formula, space group, case, method, remark, defect formation energy [eV]
AlGa₃As₄, "P4̄m2, no. 115", "neutral vacant Ga site (Va_Ga) (site 1 of 2), under +1% of biaxial strain in the (001) plane, 32-atom cell, from the pure elements", DFT (PBEsol), -, 3.4
Mo4GaSe4S4, Cm, "neutral Ga interstitial, 26-atom cell, from the pure elements", DFT (PBE), doubtful: it includes the strain energy of another functional's geometry, 2.5
LiAsF₆, "R3̄, no. 148", "neutral interstitial F (Fᵢ), 32-atom cell, from the pure elements", DFT (PBE), doubtful: it includes the strain energy of another functional's geometry, 1.6
MoWS₂Te₂, "P6̄m2, no. 187", "neutral Te antisite on the S site (Te_S), 24-atom cell, from the pure elements", PET-MAD-S 1.6 (machine-learned potential), doubtful: it includes the strain energy of another functional's geometry, 1.3
MoWN₂, "P3m1, no. 156", "neutral vacant Mo site (Va_Mo), under +1% of biaxial strain in the (0001) plane, 36-atom cell, from the pure elements", optB88-vdW, doubtful: it includes the strain energy of another functional's geometry, -1.7
Al₃Ga₃N₅P, "P3m1, no. 156", "neutral interstitial Al (Alᵢ), 36-atom cell, from the pure elements", SCAN, doubtful: it includes the strain energy of another functional's geometry, 3.6
Al₃GaPAs₃, "Pm, no. 6", "neutral Al antisite on the P site (Al_P), 32-atom cell, from the pure elements", PET-OMat-S (machine-learned potential), -, 3.5
GeSiO₄, "P4̄2₁m, no. 113", "neutral vacant O site (Va_O) (next to 2 Ge and 1 Si), 24-atom cell, from the pure elements", DFT (PBE), -, 4.4
Ni₃PtTi₄Si₄, "Pm, no. 6", "neutral vacant Ni site (Va_Ni) (site 1 of 3), 24-atom cell, from the pure elements", DFT (PBEsol), -, 2.5
NbVO5, Cc, "neutral O vacancy (site 1 of 5), 28-atom cell, from the pure elements", DFT (PBE), doubtful, 3.6
rhombohedral Sb₂Se₃, -, "neutral vacant Se site (Va_Se) (6-fold site), 35-atom cell, Se-rich", vdW-DF-cx, doubtful: it includes the strain energy of another functional's geometry, 1.8
Al₄SiO₈, "C2/m, no. 12", "neutral vacant Al site (Va_Al) (4-fold site), 26-atom cell, from the pure elements", DFT (PBEsol), -, 12.1
cuprite (Cu₂O), -, "neutral vacant Cu site (Va_Cu), 24-atom cell, Cu-rich", rev-vdW-DF2, doubtful: it includes the strain energy of another functional's geometry, 0.7
Sn₃TiS₈, "R3̄m, no. 166", "neutral vacant Sn site (Va_Sn), 24-atom cell, from the pure elements", DFT (PBEsol), -, 1.9
BaPbTi2O6, Imm2, "neutral Ti vacancy, 30-atom cell, from the pure elements", MACE-MPA-0 (machine-learned potential), -, 12.2
CuLaOS, "P4/nmm, no. 129", "neutral vacant La site (Va_La), under +1% of biaxial strain in the (001) plane, 32-atom cell, from the pure elements", PET-OMat-S (machine-learned potential), -, 8.9